{"compound": "calcium dichloride", "space_group": "Fm-3m", "method": "r2SCAN", "remark": "doubtful: two programs disagree under PBEsol", "linear CTE α_avg (300 K) [ppm/°C]": 25.05, "experimental value": "CaCl2 (Pnnm): linear thermal expansion coefficient = 22.3 10⁻⁶/K (300 to 463 K)"}
{"compound": "AlTaW2", "space_group": "P42/mmc", "method": "HISS", "calculated energy band gap [eV]": 0.00}
{"compound": "TaNi6Sn", "space_group": "P4/mmm", "system": "-1% biaxial strain in the (110) plane", "method": "PBEsol", "electronic density of states near the Fermi level (within about 0.2 eV) [states/eV per atom]": 0.560, "strain energy Es [meV atom⁻¹]": 2.998, "half-trace of the in-plane stress tensor (compression negative) [GPa]": -4.034}
{"compound": "Au2BrI", "space_group": "P-421m", "system": "under uniaxial strain of +1% in the [110] direction", "method": "r2SCAN+D3(BJ)", "average transverse strain [%]": -0.339}
{"compound": "WMoO6", "space_group": "Cmm2", "method": "PBE0", "volume per atom [Å^3/atom]": 13.9}
{"compound": "bcc vanadium metal", "method": "LDA+SOC", "electronic density of states near the Fermi level (within about 0.4 eV) [states/eV per atom]": 1.685}
{"compound": "L12 YAl3", "method": "r2SCAN", "softest optical mode frequency at q = 0 (negative if unstable) [cm⁻¹]": 178.6, "e-ph coupling constant": 0.252, "electron MFP at 300 K [nm]": 18.55}
{"compound": "Bi2Mg2Ca", "space_group": "P-3m1", "system": "at 2 gigapascals", "method": "HSE06", "calculated energy band gap [eV]": 1.17}
{"compound": "Y3RuAl3Sn2", "space_group": "P-62m", "system": "on the lattice of Sc3RuAl3Sn2", "method": "HSE06", "calculated energy band gap [eV]": 0.00}
{"compound": "ReO3-type HfCaF6", "method": "PBEsol0+SOC", "calculated smallest valence-to-conduction band gap at the same k-point [eV]": 10.35}
{"compound": "ScNi2Si2", "space_group": "I4/mmm", "method": "r2SCAN", "volume per atom [Å^3/atom]": 13.7}
{"compound": "Mg3TeS2", "space_group": "Cmc21", "method": "AM05", "conduction-band effective mass [m0]": 0.21}
{"compound": "MnPtSe4", "space_group": "P2/m", "method": "HSE06", "remark": "not the ground state", "calculated energy band gap [eV]": 0.00}
{"compound": "TlNa2KCl4", "space_group": "P2/m", "method": "SCAN", "conduction-band effective mass [m0]": 0.82}
{"compound": "CoGe2N2S2", "space_group": "C2/m", "system": "at 2 gigapascals", "method": "r2SCAN+rVV10", "volume per atom [Å^3/atom]": 12.8}
{"compound": "HgCdTe2", "space_group": "P3m1", "method": "r2SCAN", "formation energy per atom [eV/atom]": -0.38}